PBE run on Nb₂TaC₃ [No. 164] finished: lattice constant a = 3.165 Å, lattice constant c = 7.759 Å, density = 9.939 g/cm³, mean distance to the nearest neighbour = 2.233 Å, shortest distance between two atoms = 2.232 Å
LDA run on Zn₃S₂Se [No. 44] finished: lattice constant a = 3.799 Å, lattice constant b = 11.40 Å, lattice constant c = 5.372 Å, density = 4.841 g/cm³, mean distance to the nearest neighbour = 2.305 Å, shortest distance between two atoms = 2.289 Å
rev-vdW-DF2 run on SnGeS2 [Pmn21], Bi substituting for Sn, 12.5% Bi finished: lattice constant a = 3.846 Å, lattice constant b = 11.14 Å, lattice constant c = 4.218 Å, mean distance from the doped site to its 3 nearest neighbours = 2.719 Å, change in volume per atom = -0.615 %
LDA run on WTe2, Sb substituting for W in a sheet, 1 in 12 finished: lattice constant a = 3.521 Å, height between the outermost atoms = 3.662 Å, mean distance from the doped site to its 6 nearest neighbours = 2.879 Å, change in area per atom = 3.474 %
r²SCAN run on ordered CdS₀.₅Se₀.₅ [No. 115], As_S, 1 in 8 finished: lattice constant a = 4.259 Å, lattice constant c = 6.005 Å, mean distance from the doped site to its 4 nearest neighbours = 2.590 Å, change in volume per atom = 0.635 %
r²SCAN run on Mo2S3Se, sheet finished: lattice constant a = 3.217 Å, lattice constant b = 5.567 Å, height between the outermost atoms = 3.260 Å
PBEsol run on NiCo₂Si₆ [No. 164], Fe_Co, 12.5% Fe finished: lattice constant a = 3.761 Å, lattice constant c = 9.269 Å, mean distance from the doped site to its 8 nearest neighbours = 2.292 Å, change in volume per atom = 0.156 %
r²SCAN run on Mg₇S₆Se [No. 44] finished: lattice constant a = 4.026 Å, lattice constant b = 28.20 Å, lattice constant c = 5.686 Å